DFT results

Q: What does r2SCAN+rVV10 shifted to the HSE06 gap give for triclinic C<sub>14</sub>H<sub>10</sub>N<sub>2</sub>O<sub>6</sub>V [P-1]?
A: The refractive index extrapolated to infinite wavelength is 1.81, the clamped-ion dielectric permittivity ε(∞) is 3.28, the refractive index at 589 nm is 1.86, the optical birefringence (λ → ∞) is 0.461, the refractive-index anisotropy at 589 nm is 0.521 and the V<sub>d</sub> is 20.

Q: What does r2SCAN give for HfPd9Ga2 [P4/mmm]?
A: The bare conduction-electron plasma energy E<sub>p</sub> is 3.51 eV, the smallest eigenvalue of the unscreened plasma frequency tensor is 3.04 eV, the solar absorptance of an opaque sample is 41 %, the visible light transmission (VLT) through a 10 nm film is 13 %, the hyperbolic bandwidth is 0.00 eV and the mean ε2 over 800–2500 nm (interband only, no Drude term) is 36.

Task: estimate the r2SCAN+rVV10 result for K2GeI2Cl2 [I4/mmm].
Answer: electron eff. mass (ab plane) 0.22 m_e and electron effective mass along the c axis 3.8 m_e

Q: What does r2SCAN give for HoNiSb2 [P4/nmm]?
A: The calculated density is 8.87 g/cm^3.

Q: What does r2SCAN+rVV10 give for BaSn2Te3 [Pmc21]?
A: The shortest Sn–Te distance is 2.92 Å and the shortest Ba–Te distance is 3.49 Å.

Q: What does r2SCAN+rVV10 shifted to the HSE06 gap give for rhombohedral Ca<sub>2</sub>SeI<sub>2</sub> [R-3m]?
A: The ordinary refractive index at 589 nm is 2.13 and the n (E ∥ c, λ = 589 nm) is 2.12.

Q: What does r2SCAN shifted to the HSE06 gap with spin–orbit coupling give for trigonal Cs<sub>3</sub>Tl(SeO<sub>3</sub>)<sub>2</sub> [P-3m1]?
A: The refractive index extrapolated to infinite wavelength is 1.80, the clamped-ion dielectric permittivity ε(∞) is 3.25, the refractive index at 589 nm is 1.85, the optical birefringence (λ → ∞) is 0.092, the refractive-index anisotropy at 589 nm is 0.104 and the V<sub>d</sub> is 23.

Q: What does r2SCAN give for orthorhombic Sr<sub>2</sub>CuAl<sub>2</sub> [Immm]?
A: The electronic density of states at the Fermi level N(E<sub>F</sub>) is 0.60 per eV per atom.

Q: What does r2SCAN give for Ir2CuZn3 [Cmmm]?
A: The V<sub>zz</sub>(Cu) is 4.29 ×10²¹ V/m², the η<sub>Q</sub>(Cu) is 0.15, the modulus of the copper nuclear quadrupole coupling e²Qq/h is 22.8 MHz and the highest-frequency Cu NQR line is 11.5 MHz.

Task: estimate the r2SCAN+rVV10 result for PtTe2S6 [C2/m].
Answer: elastic constant C<sub>46</sub> 0.7 GPa

Q: What does r2SCAN give for monoclinic AgAu<sub>5</sub>Sn [C2/c]?
A: The plasma energy ħω_p is 5.31 eV, the Fermi-surface rms average of v<sub>F</sub> is 9.08 ×10⁵ m/s, the ρ·λ is 16.8 ×10⁻¹⁶ Ω m², the plasma frequency along the direction where it is lowest is 4.97 eV, the max. plasma freq. is 5.63 eV and the ρλ product along the best axis is 15.5 ×10⁻¹⁶ Ω m².

Task: estimate the r2SCAN result for hexagonal Nb<sub>3</sub>B<sub>2</sub>S [P6<sub>3</sub>/mmc].
Answer: volume 13.5 Å³ per atom